First-principles data

ScMoN3 [Ama2], +1.5% biaxial strain in the (100) plane by MACE-MPA-0 (machine-learned potential) → frequency of the lowest Γ-point optical mode (negative values denote imaginary frequencies) 86.44 cm-1
K₂TlAsI₆ [R3, #146] by DFT-r2SCAN → frequency of the lowest Γ-point optical mode (negative values denote imaginary frequencies) 27.40 cm-1, one-third of the trace of the high-frequency dielectric tensor 5.375, orientationally averaged refractive index in the long-wavelength limit 2.318
InTeS [Cmcm, #63] by DFT-r2SCAN → frequency of the lowest Γ-point optical mode (negative values denote imaginary frequencies) -81.68 cm-1
GeP2 [Pa-3], at 8 GPa by DFT-r2SCAN → frequency of the lowest Γ-point optical mode (negative values denote imaginary frequencies) 102.7 cm-1
RbTlPb₂Cl₆ [R3, #146] by PET-OMAD-S (machine-learned potential) → frequency of the lowest Γ-point optical mode (negative values denote imaginary frequencies) 39.45 cm-1
ordered In₀.₂₅Ga₀.₂₅Al₀.₅P [Cm, #8], -3% biaxial strain parallel to (001) by DFT-PBEsol → frequency of the lowest Γ-point optical mode (negative values denote imaginary frequencies) 56.63 cm-1, one-third of the trace of the high-frequency dielectric tensor 9.455, orientationally averaged refractive index in the long-wavelength limit 3.075
Ba2AuSb [Fm-3m] by HISS+SOC → frequency of the lowest Γ-point optical mode (negative values denote imaginary frequencies) 40.81 cm-1
β-molybdenum monoboride, +1% biaxial strain parallel to (010), zero out-of-plane strain by PET-OMat-S (machine-learned potential) → frequency of the lowest Γ-point optical mode (negative values denote imaginary frequencies) 198.4 cm-1
Zr₂TiS₃H₃Cl₃ [Cm, #8] by rVV10 → frequency of the lowest Γ-point optical mode (negative values denote imaginary frequencies) 130.1 cm-1
ZrSeTe [C2/m, #12], -1.6% [100] uniaxial strain by rVV10 → frequency of the lowest Γ-point optical mode (negative values denote imaginary frequencies) 62.56 cm-1
Ba₃Pd₃Zn₃GaSi₂ [Cm, #8] by DFT-r2SCAN → frequency of the lowest Γ-point optical mode (negative values denote imaginary frequencies) 27.38 cm-1
Sr₃GaO [Pm3̄m, #221] by DFT-HSE06 → frequency of the lowest Γ-point optical mode (negative values denote imaginary frequencies) 78.25 cm-1
Fr₂KH₃ [I4/mmm, #139] by DFT-PBEsol → frequency of the lowest Γ-point optical mode (negative values denote imaginary frequencies) 26.68 cm-1, one-third of the trace of the high-frequency dielectric tensor 3.596, orientationally averaged refractive index in the long-wavelength limit 1.896, linear birefringence (e-ray index minus o-ray index) -0.031
1T-niobium(IV) selenide by DFT (LDA) → frequency of the lowest Γ-point optical mode (negative values denote imaginary frequencies) 154.0 cm-1
Al₂GeS [I4̄2d, #122] by DFT-PBEsol → frequency of the lowest Γ-point optical mode (negative values denote imaginary frequencies) 87.60 cm-1
Cs4TlF5 [I4] by DFT-r2SCAN → frequency of the lowest Γ-point optical mode (negative values denote imaginary frequencies) 31.45 cm-1, one-third of the trace of the high-frequency dielectric tensor 2.515, orientationally averaged refractive index in the long-wavelength limit 1.586, linear birefringence (e-ray index minus o-ray index) 0.002
ordered Mg₀.₄Zn₀.₆S₀.₂Se₀.₈ [R3m, #160], +1.6% biaxial strain parallel to (101̄0) by PET-OMat-S (machine-learned potential) → frequency of the lowest Γ-point optical mode (negative values denote imaginary frequencies) 35.96 cm-1
delafossite silver aluminum oxide [R3̄m, #166], +0.8% biaxial strain parallel to (101̄0) by DFT-r2SCAN → frequency of the lowest Γ-point optical mode (negative values denote imaginary frequencies) 96.90 cm-1, one-third of the trace of the high-frequency dielectric tensor 5.330, orientationally averaged refractive index in the long-wavelength limit 2.309
B₂AsN [P4̄m2, #115], P = 2 GPa by SG4 → frequency of the lowest Γ-point optical mode (negative values denote imaginary frequencies) 295.4 cm-1
SrAgSi3 [I4mm], +2.4% biaxial strain in the (110) plane by DFT-r2SCAN → frequency of the lowest Γ-point optical mode (negative values denote imaginary frequencies) 83.50 cm-1
Zr₂Ir₃Cd₂ [R3̄m, #166], +2.4% [11̄00] uniaxial strain by PET-OMat-S (machine-learned potential) → frequency of the lowest Γ-point optical mode (negative values denote imaginary frequencies) 61.80 cm-1
TaMoN [P4/nmm, #129] by DFT-HSE06 → frequency of the lowest Γ-point optical mode (negative values denote imaginary frequencies) 116.7 cm-1
ordered Cd₀.₄Hg₀.₄Zn₀.₂Se [R3m, #160], +1.2% biaxial strain parallel to (101̄0) by Stillinger-Weber (force field) → frequency of the lowest Γ-point optical mode (negative values denote imaginary frequencies) 30.04 cm-1
HfTiSi [P4/nmm, #129], +2.4% strain along [110], no Poisson relaxation by DFT-PBEsol → frequency of the lowest Γ-point optical mode (negative values denote imaginary frequencies) 101.1 cm-1